[RPBE//rev-vdW-DF2] reaction Ni(CH3C(O)CHC(CH2)O)(acac)* → Ni(acac)* + CH3C(O)CHC(CH2)O* on Si-terminated NiSi2(111), acac: acetylacetonate (remark: the barrier may be far too high, as the path may not begin at the reactant's lowest pose): intrinsic activation energy of the surface step, from the adsorbed reactant = 0.02 eV
[rev-vdW-DF2] reaction Cu(iPr-amd)* → Cu(CH3CH(CH2)NC(CH3)NCH(CH3)CH3)* + H* on Al-terminated θ-CuAl2(001) precovered with 16.4 H per nm², 1.83 nm² cell, iPr-amd: N,N'-diisopropylacetamidinate (remark: this method missed its lab check on clean surfaces' barriers; the surface itself rearranges; the layer rearranges into a higher form than its reference, and a lower one may exist; may include a further rebuilding of the surface): intrinsic activation energy of the surface step, from the adsorbed reactant = 1.90 eV, transition-state destabilisation relative to the clean surface, both energies referenced to the gas (positive = less stable) = 0.59 eV
[rev-vdW-DF2] the reaction Si2H6* → SiH3SiH2* + H* on Si-terminated TaSi2(10-12) precovered with 6.5 I per nm², 1.53 nm² cell (remark: this method missed its lab check on clean surfaces' barriers; the surface itself rearranges; an adsorbed state may be short-lived; the layer rearranges into a higher form than its reference, and a lower one may exist; the search may have missed a lower arrangement of the layer): intrinsic activation energy of the surface step, from the adsorbed reactant = 1.19 eV, activation barrier for the back reaction starting from separately adsorbed products = 0.40 eV
[RPBE//rev-vdW-DF2] ligand dissociation (Al(CH3CH(CH2)CH3)3Cl* → Al(CH3CH(CH2)CH3)2Cl* + CH3CH(CH2)CH3*) on the Al/Ru termination of RuAl(110) (remark: a lower path, on which other bonds change too, may exist): intrinsic activation energy of the surface step, from the adsorbed reactant = 0.69 eV
[RPBE//rev-vdW-DF2] reaction AlH2(iPr-amd)* → AlH2* + iPr-amd* on Co(0001), iPr-amd: N,N'-diisopropylacetamidinate (remark: only an estimate, as no saddle converged; a reactant or product has no intact minimum; further bonds break past the saddle): intrinsic activation energy of the surface step, from the adsorbed reactant = 2.34 eV, TS energy vs. gas-phase reactant = 2.25 eV
[rev-vdW-DF2] H2O* → OH* + H* on Mo(321) already carrying 1.2 × 10¹⁴ C6H6/cm², surface cell area 1.67 nm² (remark: this method missed its lab check on clean surfaces' barriers): intrinsic activation energy of the surface step, from the adsorbed reactant = 0.45 eV, activation barrier for the back reaction starting from separately adsorbed products = 2.09 eV
[optB88-vdW//rev-vdW-DF2] surface reaction cyclo[CCHCHCHCH]* → CHCHCHCHC* on a Mo5Si3(110) surface terminated by Si (remark: the same calculation in rev-vdW-DF2 missed its lab check): intrinsic activation energy of the surface step, from the adsorbed reactant = 1.06 eV
[r²SCAN+rVV10//rev-vdW-DF2] reaction Al(C2H5)(Cp)* → Al(C2H5)* + (Cp)* on Al-terminated NiAl(100) (remark: the same calculation in rev-vdW-DF2 missed its lab check; an adsorbate's ring lies on the surface, and has nearly left its metal): intrinsic activation energy of the surface step, from the adsorbed reactant = 0.37 eV
[RPBE//rev-vdW-DF2] the reaction SiCl3N(C(CH3)(NCH(CH3)2))(CH(CH3)2)* → iPr-amd* + SiCl3* on Ni/Si-terminated NiSi(010) (axes b < a < c), iPr-amd: N,N'-diisopropylacetamidinate (remark: a lower, chelated state may have been missed; the path may rise further; may include a sideways shift of the top layer, which this method favours; only an estimate, as no saddle converged; the reactant is unbound in this method, so this means little): intrinsic activation energy of the surface step, from the adsorbed reactant = 1.56 eV
[r²SCAN+rVV10//rev-vdW-DF2] Mo(NH3)Cl5* decomposition to Mo(NH2)Cl5* + H* over Mo/N-terminated β-Mo2N(001) (remark: the same calculation in rev-vdW-DF2 missed its lab check; may include the slab's own magnetism; the path may rise further; only an estimate, as no saddle converged): intrinsic activation energy of the surface step, from the adsorbed reactant = 0.88 eV
[optB88-vdW//rev-vdW-DF2] the reaction Zr(N(CH3)2)3(Cp)* → Zr(cyclo[CCHCHCHCH])(N(CH3)2)3* + H* on Al-terminated D023-ZrAl3(110) (remark: the same calculation in rev-vdW-DF2 missed its lab check): intrinsic activation energy of the surface step, from the adsorbed reactant = 1.09 eV, TS energy vs. gas-phase reactant = -0.65 eV
[r²SCAN+rVV10//rev-vdW-DF2] elementary step *SiF → *F + *Si on Pt(111) (remark: the same calculation in rev-vdW-DF2 missed its lab check; the saddle has no imaginary mode on a rigid slab; the top lies below the separated reactants or products): intrinsic activation energy of the surface step, from the adsorbed reactant = 2.58 eV